First-principles data

Task: estimate the r2SCAN result for Co incorporated on the Ti sublattice (Co_Ti) in anatase TiO2 (μ_tot(q = -1) = 4 μB, μ_tot(q = -2) = 3 μB) (remark: a real capture probably passes through an excited state; from an extrapolated curve; such barriers missed their lab check, and real ones can be far lower).
Answer: classical capture barrier from the configuration-coordinate curves (electron capture at charge -1) 0.00 eV

Q: What does RPBE give for a single Ag adatom on the Au(111) surface (remark: the same calculation in r2SCAN+rVV10 missed its lab check on barriers)?
A: The hopping diffusion barrier in the easiest direction is 0.074 eV.

Q: What does r2SCAN ΔSCF give for a Ga atom (with a share of the trapped electrons; neighbours O at 1.85, 1.90 and 2.00 Å; nearest metal In at 2.61 Å; 2.61 Å from the defect) at interstitial H (charge -1; as a hydroxyl; nearest metals Ga at 2.3 Å, Ga at 2.4 Å, Ga at 2.6 Å, Ga at 2.7 Å and Ga at 2.8 Å) in In-Ga-Zn oxide (amorphous, 1:4:1 metal atomic ratio) (remark: not checked against measurements; a learned potential made the glass; metals trap two of the electrons, and in HSE06 such forms are almost never as stable as charge +1; includes a lasting rearrangement of the glass; without the cell's charged background, about 0.2 eV higher per unit of positive charge)?
A: The core-level Ga 2p binding-energy shift (relative to its element's mean in the defect-free film) is -0.44 eV.

Q: What does harmonic transition-state theory on rev-vdW-DF2 give for the reaction AlH3(N(CH3)3)* → AlH2(N(CH3)3)* + H* on Ir(111) precovered with 2.5 Me-amd per nm² (1.61 nm² cell, Me-amd: N,N'-dimethylacetamidinate) (remark: this method missed its lab check on clean surfaces' barriers; it may split as it lands; may be too fast, as any rise to the separated fragments isn't counted)?
A: The log10 of the forward rate constant in s⁻¹ (200 °C) is 10.6, the log10 of the forward rate constant in s⁻¹ (300 °C) is 11.1 and the log10 of the forward rate constant in s⁻¹ (400 °C) is 11.5.

Task: estimate the r2SCAN result for a Ga atom (neighbours O at 1.79, 1.83 and 1.84 Å; nearest metal Ga at 2.75 Å; 2.03 Å from the defect) at an O vacancy holding one H (charge 0; as H on metal; the missing O was bonded to 1 In and 2 Ga; nearest metals Ga at 2.0 Å, Ga at 2.3 Å, In at 2.4 Å, In at 2.7 Å and In at 3.5 Å) in amorphous indium gallium oxide with an atomic In:Ga ratio of 1:1 (remark: a learned potential made the glass; this form is never the stable one in HSE06).
Answer: net s spin on the atom (in its PAW sphere) 0.035 electrons, net p spin on the atom (in its PAW sphere) 0.068 electrons and net d spin on the atom (in its PAW sphere) 0.018 electrons

Q: What does HISS give for a regular Sn-Al bond with added F near the interface of amorphous Al2O3 on SnO(001) (at a depth of 0.7 Å in the SnO from interface 1) (remark: one site in one model; one charge is only metastable; the passivant doesn't stay bonded at the defect; the same calculation in HSE06 missed its lab check)?
A: The transition level above valence band of SnO (+1/-1) is -0.05 eV.

Q: What does PBEsol on HSE06 geometries give for the Mn-As pair (Mn_Ga–As_N) in GaN (charge -1, spin 5/2, about C3v symmetry, nucleus: Mn with 3 N at 2.05 Å and 1 As at 2.35 Å, part of the defect and with the most spin) (remark: not checked against measurements)?
A: The quadrupole coupling eQVzz/h of ⁵⁵Mn is 33.1 MHz.

Task: estimate the rev-vdW-DF2 result for Ni(CH2CHCH2)2 on the Al/Ni-terminated NiAl(110) surface at an initial Ni adatom coverage of 22.4 nm⁻² (0.94 nm² surface supercell) (remark: the surface itself rearranges; the layer rearranges into a higher form than its reference, and a lower one may exist; an adsorbed state may be short-lived).
Answer: net Bader charge on the adsorbate -0.39 e, work function change on adsorption -1.19 eV and highest harmonic wavenumber of the adsorbate 3042 cm-1